Calculated properties

Within ωB97M-V//ωB97X-D3(BJ), the gas-phase DEA channel HfCl3(NH2) + e⁻ → HfCl3 + NH2⁻ (remark: not checked against measurements) is found to have a thermochemical threshold energy at 0 K of 3.99 eV.
Within CCSD(T)//ωB97X-D3(BJ), the gas-phase dissociative electron attachment e⁻ + TaO2Br → TaO2 + Br⁻ (remark: not checked against measurements) is found to have a thermochemical threshold energy at 0 K of 0.65 eV.
the gas-phase dissociative ionization e⁻ + Si(nBu)Cl2 → Si(nBu)Cl⁺ + Cl + 2 e⁻ was studied in r2SCAN-D4//ωB97X-D3(BJ) (remark: not checked against measurements), where its thermochemical threshold energy at 0 K equals 11.24 eV.
Within ωB97M-V//ωB97X-D3(BJ), the gas-phase dissociative electron attachment e⁻ + SnMeBr → SnBr + CH3⁻ (remark: not checked against measurements) is found to have a thermochemical threshold energy at 0 K of 2.29 eV.
Within B2GP-PLYP-D3(BJ)//ωB97X-D3(BJ), the reaction SiF3(NH3)(g) + e⁻ → SiF3⁺(g) + NH3(g) + 2e⁻ (remark: not checked against measurements) is found to have a thermochemical threshold energy at 0 K of 9.51 eV.
Within B2GP-PLYP-D3(BJ)//ωB97X-D3(BJ), the gas-phase dissociative ionization e⁻ + SnF(OH) → Sn(OH)⁺ + F + 2 e⁻ (remark: not checked against measurements) is found to have a thermochemical threshold energy at 0 K of 11.96 eV.
Within PBE0-D3(BJ)//ωB97X-D3(BJ), dissociative ionization of gaseous CF3COOH by electron impact to give CF3 + HOCO⁺ + 2 e⁻ (parent molecule: trifluoroacetic acid) is found to have a thermochemical threshold energy at 0 K of 11.80 eV.
the gas-phase dissociative electron attachment e⁻ + NMe3 → CH2NMe2 + H⁻ (parent molecule: trimethylamine) was studied in ωB97M-V//ωB97X-D3(BJ) (remark: not checked against measurements), where its thermochemical threshold energy at 0 K equals 3.10 eV.